## CdAlSbSe [Pca21], (010) surface
r2SCAN+rVV10 results
surface formation energy: 0.38 J/m2

## CsAgF6 [R-3]
HSE06 results
V/N: 19.2 Å³ per atom

## Ti6Ge [C2/c]
r2SCAN results
formation energy per atom: -0.26 eV atom⁻¹

## GaTi₂SiN₅ [P2₁/c, No. 14]
r2SCAN results
calculated direct band gap: 1.16 eV

## ZnScN [P4/nmm, No. 129]
r2SCAN results
magnetization M: 0.00 μB/atom

## In5AlO4 [C2/m]
r2SCAN results
calculated energy gap: 0.00 eV

## FeCo₃Ni₂ [P6̄2m, No. 189]
r2SCAN results
calculated energy gap: 0.00 eV

## boron nitride (BN) [Amm2, No. 38]
r2SCAN results
K_0: 110 GPa
experiment: BN (zinc blende, F-43m): bulk modulus = 400 GPa (300 K, adiabatic, derived from elastic constants)

## Li₂FeP₄O₁₂ [Pc, No. 7]
r2SCAN+U results
calculated energy gap: 3.81 eV

## MnTaNb₂S₆ [P2₁, No. 4]
r2SCAN+rVV10 results
remark: the magnetic order is undecided
magnetization M: 0.00 μB/atom

## Zr₂SiSe₆ [P2₁/c, No. 14]
r2SCAN+rVV10 results
magnetization M: 0.00 μB/atom

## Ta3Mn3C [I41md]
r2SCAN results
formation energy per atom: -0.32 eV atom⁻¹

## Mg3W2H18 [P-3]
r2SCANh results
formation energy per atom: -0.15 eV atom⁻¹

## NiTi7N8 [P21/m], (001) surface
r2SCAN results
work function Φ: 4.18 eV

## InAlSe₂S [C2/m, No. 12]
r2SCAN+rVV10 results
V/N: 24.1 Å³ per atom

## W₇Mo [R3̄m, No. 166]
r2SCAN results
shear modulus G: 155 GPa
elastic modulus: 400 GPa

## Nb₂V₅Cu₃ [P2₁/m, No. 11]
r2SCAN results
formation energy per atom: 0.00 eV atom⁻¹

## KV6Se8 [P1]
r2SCAN+rVV10 results
magnetization M: 0.00 μB/atom

## Ag₂Cu₂O₂(SeO₃) [P1̄, No. 2]
r2SCAN+rVV10 results
mass per unit volume: 6.48 g cm⁻³
energy relative to competing phases: 59 meV atom⁻¹
energy of cohesion: 3.77 eV atom⁻¹

## Fe6Co2Al [P-3m1]
r2SCAN results
mass per unit volume: 7.65 g cm⁻³
energy relative to competing phases: 16 meV atom⁻¹
energy of cohesion: 4.74 eV atom⁻¹
total density of states (TDOS) at E_F: 0.53 per eV per atom

## Sr₂CoPdAs₂ [P6̄m2, No. 187], double counting: fixed, bands: r2scan, kelvin: 600
r2SCAN+DMFT at 600 K with a fixed double counting results
magnetic-ion contribution to the states at the poorer edge of the DMFT gap (0 if there is no gap or a wide band sets it): 0.00 %

## double perovskite Sr₂MgOsO₆
HSE06 results
formation energy per atom: -2.24 eV atom⁻¹

## PoTe₂ [P3̄m1, No. 164]
r2SCAN+D4 results
remark: with spin-orbit coupling
energy relative to competing phases: 66 meV atom⁻¹

## MnAl₂O₅ [C2/c, No. 15]
HSE06 results
modulus of elasticity (HSE06): 352 GPa
shear modulus (HSE06): 141 GPa
bulk modulus calculated with the HSE06 hybrid functional: 235 GPa
highest single-crystal Young's modulus over all directions (Y_max): 409 GPa